Simulation summary

ZrP (R3m), neutral Zr interstitial, 28-atom cell, P-rich | AM05 (remark: doubtful: it includes the strain energy of another functional's geometry) | formation energy: 5.89 eV
Y2CF2(11-20) surface (P-3m1, No. 164), d_slab = 9.1 Å | DFT (PBEsol) | ionization potential: 3.02 eV
Pd7ZnAs2Te2 (C2/m, No. 12), Pt substituting for Pd (Pt_Pd) (6-fold site), substituted fraction x = 1/28 | hybrid DFT (HSE06) (remark: doubtful: it includes the strain energy of another functional's geometry) | substitution energy: -0.14 eV
Ta3Nb4 (I4/mmm, No. 139) | SevenNet-l3i5 (machine-learned potential) | shear modulus (Hill average): 10.99 GPa | Young's modulus (Hill average): 32.34 GPa | elastic constant C11: 233.5 GPa | elastic constant C12: 162.1 GPa | elastic constant C13: 162.0 GPa | elastic constant C33: 233.3 GPa
In8PAs3Sb4 (R3m, No. 160), neutral P self-interstitial (P_i), 48-site supercell | MS1 | net spin moment of the cell: 1.011 μB | largest spin moment on one atom: 0.300 μB
MoAl5 (P6322) | DFT (PBEsol) | density of states within about 0.4 eV of the Fermi level: 0.203 states/eV per atom
CoNiCu6(11-20) surface (P3m1, No. 156), d_slab = 6.2 Å | r²SCAN+rVV10 | work function: 4.48 eV
Sc2Rh4Cu2B (I4/mmm, No. 139), neutral Sc on the Rh site (Sc_Rh), 36-site supercell | HISS | density of states within about 0.4 eV of the Fermi level: 0.195 states/eV per atom
In3Ga2AlAs6 (C2), Cd substituting for In (site 1 of 2), 16.7% Cd | hybrid DFT (HSE06) | theoretical widest gap near the Fermi level: 0.801 eV | theoretical gap between filled and empty levels: 0.000 eV
TaIr2Ga (I4/mmm, No. 139) | rMS-RPBEl | theoretical band gap: 0.00 eV
Zr2RuRh (Amm2) | DFT (PBEsol) | volume: 17.4 Å³/atom
ScGeO(100) surface (P4/nmm, No. 129), d_slab = 5.5 Å | DFT (PBEsol) | surface energy: 1.19 J/m2
hafnium(IV) silicate (HfSiO4) (I41/amd, No. 141), Re substituting for Hf (Re_Hf), substituted fraction x = 1/8 | PET-OMat-S (machine-learned potential) | substitution energy: 9.54 eV
Y3Sc2AlN6 (C2/m, No. 12), neutral missing N atom (V_N) (site 1 of 2), 36-atom cell, chemical potentials of the pure elements | r²SCAN+D3(BJ)-ATM | formation energy: 3.77 eV
W5Mo3 (R32, No. 155) | DFT (r2SCAN) | lattice constant a: 7.134 Å | lattice constant c: 8.734 Å
Pd8AuIn2(001) surface (Immm, No. 71), d_slab = 12.0 Å | DFT (r2SCAN) | work function: 4.75 eV
MgCd3Zn2S6(10-10) surface (P31m, No. 157), d_slab = 6.0 Å | MACE-MPA-0+D3(BJ) (machine-learned potential) | surface energy: 0.54 J/m2
ZrNbN (P4/nmm), (100) surface, 9.9 Å film | r²SCAN+rVV10 | work function: 3.35 eV
corundum-type diindium trisulfide, Al substituting for In (Al_In), substituted fraction x = 1/12 | DFT (r2SCAN) | lattice constant a: 6.553 Å | lattice constant c: 17.63 Å | mean distance from the doped site to its 6 nearest neighbours: 2.471 Å | change in volume per atom: -2.007 %
AuSn3Sb2 (I4/mmm, No. 139), In substituting for Sn (In_Sn) (next to 4 Au and 2 Sb), substituted fraction x = 1/15 | hybrid DFT (HSE06) | substitution energy: -0.16 eV
ZrRhAs (F-43m, No. 216) | PET-OMat-S (machine-learned potential) | bulk modulus: 143 GPa
HfZrS3Te (Pm, No. 6) | vdW-DF-cx | density of states within about 0.4 eV of the Fermi level: 0.182 states/eV per atom
AgCu2SnSe4 (I-42m, No. 121), neutral missing Sn atom (V_Sn), 32-atom cell, chemical potentials of the pure elements | DFT (LDA) (remark: doubtful: it includes the strain energy of another functional's geometry) | formation energy: 3.52 eV
Ba2TaAs3 (Cmcm, No. 63) | PET-OMAD-S (machine-learned potential) (remark: doubtful: it relaxed to a cell whose proportions differ from the given one's by over 8%) | shear modulus (Hill average): 24.83 GPa | Young's modulus (Hill average): 63.35 GPa | Poisson's ratio (Hill average): 0.276 | longitudinal speed of sound in a polycrystal: 3.453 km/s | transverse speed of sound in a polycrystal: 1.921 km/s | elastic Debye temperature: 209.8 K
Y2Cu7Al (P-4m2, No. 115), Li substituting for Cu (Li_Cu) (site 2 of 5), substituted fraction x = 1/28 | DFT (PBEsol) | density of states within about 0.4 eV of the Fermi level: 0.524 states/eV per atom
Co2Pt2Cu3 (C2/m, No. 12) | DFT (PBEsol) | density of states within about 0.2 eV of the Fermi level: 0.994 states/eV per atom | spin polarisation near the Fermi level: -60.35 % | shear modulus (Hill average): 76.14 GPa | Young's modulus (Hill average): 203.5 GPa | largest spin moment on one atom: 1.690 μB | Poisson's ratio (Hill average): 0.336
Mg8N4H3F (R-3m, No. 166) | DFT (r2SCAN) (remark: doubtful: the cell and its end members may not have kept one structure) | energy of mixing from Mg2NF and Mg2NH in the Fd-3m structure: 3.083 meV/atom
HfZr2Se3Te3 (Cm, No. 8), isolated sheet, layer number N = 1 | DFT (LDA) | work function: 5.23 eV
V4AuSiC2 (P-6m2, No. 187) | hybrid DFT (HSE06) | theoretical band gap: 0.00 eV
Al5P4Sb(100) surface (I-4, No. 82), d_slab = 4.4 Å | hybrid DFT (HSE06) | mean distance to the nearest neighbour: 2.327 Å | distance between the film's outermost nuclei: 3.147 Å | shortest distance between two atoms: 2.265 Å
Pd4CoNi3Ge4 (I-42m) | DFT (r2SCAN) | density of states within about 0.4 eV of the Fermi level: 0.272 states/eV per atom | energy of mixing from PdNiGe and PdCoGe in the P4/nmm structure: -12.18 meV/atom
Hg2Zn2SeTe3 (Pm, No. 6), neutral missing Hg atom (V_Hg) (site 4 of 4), 32-site supercell | DFT (r2SCAN) (remark: doubtful) | theoretical widest gap near the Fermi level: 0.402 eV